DFT results

At the r2SCAN+U+rVV10 level, monoclinic VAgKBr6 in C2 shows an energy above the convex hull of 56 meV/atom and a crystal density of 4.00 g/cc.